DFT results

According to r²SCAN+U, CeCo3F12Na2 (space group R-3m) has a depth of the other spin channel's band edge below the valence band maximum of 0.08 eV and a width of the fully spin-polarized energy window above the CBM of 0.00 eV. According to r²SCAN+rVV10, Y6IrI10 (space group P-1) has a depth of the other spin channel's band edge below the valence band maximum of 0.09 eV and a width of the fully spin-polarized energy window above the CBM of 0.64 eV. At the r²SCAN+U+rVV10 level, Cl6SnTiTl (space group C2/c) shows a depth of the other spin channel's band edge below the valence band maximum of 0.76 eV and a width of the fully spin-polarized energy window above the CBM of 0.61 eV. According to r²SCAN+rVV10, Cl4Cs2CuI2 (space group I4/mmm) has a depth of the other spin channel's band edge below the valence band maximum of 0.25 eV and a width of the fully spin-polarized energy window above the CBM of 0.03 eV. According to r2SCAN, Ce2Hf2O5Se2 (space group I4/mmm) has a depth of the other spin channel's band edge below the valence band maximum of 1.52 eV and a width of the fully spin-polarized energy window above the CBM of 0.17 eV. At the r²SCAN+U level, inverse spinel Fe2NiO4 (space group Imma) shows a depth of the other spin channel's band edge below the valence band maximum of 0.65 eV and a width of the fully spin-polarized energy window above the CBM of 0.67 eV. According to r²SCAN+U, Li2Na3O6Pu (space group C2/m) has a depth of the other spin channel's band edge below the valence band maximum of 0.10 eV and a width of the fully spin-polarized energy window above the CBM of 0.23 eV. At the r2SCAN level, Am3TaO7 (space group Cmcm) shows a depth of the other spin channel's band edge below the valence band maximum of 2.81 eV and a width of the fully spin-polarized energy window above the CBM of 1.37 eV. According to r2SCAN, GdO12Tc3 (space group R3c) has a depth of the other spin channel's band edge below the valence band maximum of 0.01 eV and a width of the fully spin-polarized energy window above the CBM of 0.06 eV. According to r2SCAN, LiNp5S8 (space group P1) has a depth of the other spin channel's band edge below the valence band maximum of 1.46 eV and a width of the fully spin-polarized energy window above the CBM of 0.27 eV. At the r2SCAN level, CaRhTeO6 (space group P312) shows a depth of the other spin channel's band edge below the valence band maximum of 0.25 eV and a width of the fully spin-polarized energy window above the CBM of 2.12 eV. According to r²SCAN+U, Cl6HgNpRb2 (space group R3) has a depth of the other spin channel's band edge below the valence band maximum of 0.05 eV and a width of the fully spin-polarized energy window above the CBM of 0.65 eV.